Computed values

Q: What does GGA-PBE give for a (001) thin film of Ni₃In₂Sb₂ (nickel indium antimonide) (slab thickness of about 10 Å, indexed in the ordered cell, Ni atoms nearest the surface replaced with Au)?
A: The nearest-neighbor distance averaged over all atoms is 2.639 Å, the geometric thickness (center to center of the outermost atoms) is 8.687 Å and the nearest-neighbour separation between a substitutional atom and the host film is 2.713 Å.